## Pd2CuIn (P3m1)
DFT-PBEsol results
elastic Debye temperature: 262.8 K

## ZnSiN$_{2}$ (zinc silicon nitride) (R3m, no. 160)
DFT-PBEsol results
volume: 10.4 Å³/atom